Computed values

DFT (PBEsol) run on delafossite silver indium oxide (space group R3̄m), +0.5% biaxial strain in the (0001) plane finished: strain normal to the (0001) plane = -0.286 %